We ran DFT (r2SCAN) on the (001) face of AgTe$_5$ in Cmcm, No. 63 and found that its E$_{surf}$ is 0.12 J m-2.

When the (0001) face of Mg$_2$SrSb$_2$ in P$\bar{3}$m1, No. 164 is calculated with r2SCAN+rVV10, the E$_{surf}$ is 0.66 J m-2.

We ran DFT (r2SCAN) on the (111) face of full-Heusler GaTaFe$_2$ and found that its E$_{surf}$ is 2.50 J m-2.

We ran DFT (r2SCAN) on the (111) surface of SrYCl5 in C2/c and found that its E$_{surf}$ is 0.26 J m-2.

We ran DFT (r2SCAN) on the (11$\bar{2}$3) face of GaNi$_3$Nb$_2$ in P6$_3$/mmc, No. 194 and found that its E$_{surf}$ is 2.44 J m-2.

When the (01-18) surface of Zn2TeSe in R3m is calculated with r2SCAN+rVV10, the E$_{surf}$ is 0.46 J m-2.

When the (213) face of SnBeAg$_2$S$_4$ in I$\bar{4}$, No. 82 is calculated with DFT (r2SCAN) (remark: may be polar), the E$_{surf}$ is 0.56 J m-2.

We ran DFT (r2SCAN) on the (011) face of WCaSr$_2$O$_6$ in P2$_1$/c, No. 14 (remark: perhaps lowered by a distortion) and found that its E$_{surf}$ is 1.24 J m-2.